First-principles data

## W₈Pt intermetallic (I4/mmm)
GAM results
atomic volume: 16.0 Å^3/atom

## Sn₃ZnS₄ (tin zinc sulfide) (R3̄m)
HSE06 hybrid DFT results
D(E) averaged from about 0.2 eV below to about 0.2 eV above EF: 0.032 states/eV per atom